V6PtSn (Pm-3, #200) / DFT-r2SCAN / E_form: -0.27 eV per atom
CsSm2CuSe4 (Cmcm, #63) / r²SCAN+rVV10 / E_form: -1.77 eV per atom